{"compound": "Ba2CuAg3O4", "space_group": "C2/m, No. 12", "system": "+2.4% biaxial strain in (001), no Poisson relaxation", "method": "r²SCAN", "mean NN distance [angstrom]": 2.125, "minimum first-shell distance around Ba [angstrom]": 2.626, "first-shell Ba bond distance (max.) [angstrom]": 3.039}